Q: What does DFT-r2SCAN give for BiAlO<sub>3</sub> (Pmc2<sub>1</sub>, orthorhombic)?
A: The net magnetic moment μ is 0.00 μB per atom.

Task: estimate the DFT-r2SCAN result for La<sub>3</sub>Nb<sub>2</sub>N<sub>6</sub> (I4/mmm, tetragonal).
Answer: shear modulus of elasticity 83 GPa and E 214 GPa

Task: estimate the DFT-HSE06 result for LiZn<sub>5</sub>BeAl<sub>3</sub>As<sub>2</sub>S<sub>8</sub> (P1, triclinic).
Answer: calculated E<sub>gap</sub> 3.43 eV

Q: What does DFT-r2SCAN give for Li<sub>6</sub>SrHf<sub>2</sub>Zr<sub>2</sub>N<sub>8</sub> (R-3m, rhombohedral)?
A: The shear modulus of elasticity is 124 GPa and the E is 291 GPa.